First-principles data

Formula & Symmetry & Case & Functional & Result \\
\hline
monoclinic ZrWGe$_4$ & P2, monoclinic & +1.5% isotropic strain within the (001) plane & r²SCAN+SOC & density of states within about 0.4 eV of the Fermi level 0.345 states/eV per atom \\
Ti5VO10 & Amm2 & +3% biaxial strain in the (001) plane & GGA-PBEsol & density of states within about 0.4 eV of the Fermi level 0.634 states/eV per atom; spin polarisation near the Fermi level 35.56 %; largest spin moment on one atom 1.575 μB; energy relative to the unstrained cell 12.38 meV/atom; mean in-plane stress, positive in tension 6.242 GPa \\